Simulation summary

| Compound | Symmetry | Case | Functional | Remark | Vacuum work function [eV] |
|---|---|---|---|---|---|
| GeLa3Pd3 | - | film, in (010) orientation,, about 9 Å thick (on the ordered crystal's own axes), with Lu for the outermost La | DFT-HSE06 | - | 3.47 |
| IrZr(001) slab | Cmcm, no. 63 | 8.6 Å film | DFT (LDA) | - | 4.42 |
| Hf2Rh2In | P4/mbm | (100) surface, 11.3 Å film | N12 | - | 3.47 |
| Nb3W2Mo | P4mm | (110) surface, 9.0 Å film | HSE12+SOC | - | 4.63 |
| HfPd2Au | P4/mmm | (110) surface, 12.1 Å film | TM | - | 4.65 |
| Bi3Mn2(0001) slab | R-3c, no. 167 | 8.7 Å film | DFT-HSE06 | - | 3.89 |
| AgCaLaY(110) slab | P4mm, no. 99 | 7.7 Å film | r²SCAN+D3(BJ)-ATM | - | 2.86 |
| Pt2AuZn6 | C2/m | (010) surface, 7.6 Å film | HSE12s | - | 4.36 |
| CoRu3Sc4(100) slab | I4/mmm, no. 139 | 4.4 Å film | DFT-PBEsol | - | 3.70 |
| N5Ti4(100) slab | I4/m, no. 87 | 13.2 Å film | DFT-HSE06 | - | 3.19 |
| Au2CuSc3Zn3(10-10) slab | P-62m, no. 189 | 12.2 Å film | vdW-DF | - | 3.25 |
| Al6CuNiPt2(11-20) slab | P3m1, no. 156 | 4.1 Å film | DFT-HSE06 | - | 4.67 |
| SrCuCo2F8 | Cmmm | (100) surface, 10.2 Å film | DFT-PBEsol | - | 5.88 |
| Ba2CaRuO6 | Fm-3m | (110) surface, 8.8 Å film | DFT-HSE06 | not the ground state; doubtful: the run may have ended in a false, metastable or unconverged electronic or spin state | 4.90 |
| Ca | - | film, in (0001) orientation,, about 13 Å thick | EV93 | - | 2.90 |
| FePt2Ti | - | film, in (100) orientation,, about 8 Å thick ({110} on the underlying tetragonal axes), with Mn for the outermost Fe | DFT-r2SCAN | doubtful | 4.43 |
| Au2MnZn(110) slab | Fm-3m, no. 225 | 4.4 Å film | DFT-r2SCAN | - | 4.41 |
| BaIn3Pt(100) slab | P4/nmm, no. 129 | 4.8 Å film | r²SCAN+SOC | - | 3.16 |
| CuFePd2(100) slab | I4/mmm, no. 139 | 7.8 Å film | HISS | - | 4.51 |
| Hf4N4V(110) slab | I4/m, no. 87 | 14.6 Å film | DFT-r2SCAN | - | 2.84 |
| La2SbSe | R-3m | (11-20) surface, 8.9 Å film | DFT-r2SCAN | - | 3.01 |
| MnNSiY | - | film, in (100) orientation,, about 7 Å thick (on the ordered crystal's own axes), with Fe for the outermost Mn | DFT-PBEsol | - | 3.84 |
| MgIrRhAl | F-43m | (110) surface, 6.4 Å film | DFT (LDA) | - | 4.79 |
| NbSnY(100) slab | P4/nmm, no. 129 | 8.3 Å film | r²SCAN+rVV10 | - | 3.82 |